First-principles data

- Hf2TiC3 (I4/mmm): r2SCAN+SOC volume 11.8 Å³/atom